Simulation summary

orthorhombic Sr₂OSe (space group Cmcm) was studied in HSE, where its theoretical band gap equals 2.87 eV.

Within TASK, the (100) surface of In3Al2Sb5 (space group Imm2) (9.0 Å film) is found to have a theoretical band gap of 1.50 eV.

Within HISS, rhombohedral Al₄NiRh₂ (0001) (space group R3̄m) (film thickness 6.7 Å) is found to have a theoretical band gap of 0.00 eV.

orthorhombic Sn₆Ge₂Te₅Se₃ (space group Immm) was studied in optB88-vdW, where its theoretical band gap equals 0.00 eV.

Within LMBJ, wolframite-type scandium tantalate (space group P2/c) is found to have a theoretical band gap of 5.34 eV.

Within r²SCAN, the (100) surface of HfTiNiSi2 (space group I-4m2) (7.6 Å film) is found to have a theoretical band gap of 0.00 eV.

A nanosheet of monoclinic CrPS₃Te (space group C2/m) (1-layer) was studied in HSE, where its theoretical band gap equals 1.79 eV.

trigonal Zr₈NO₂ (101̄0) (space group P3̄m1) (film thickness 5.8 Å) was studied in HSE03, where its theoretical band gap equals 0.00 eV.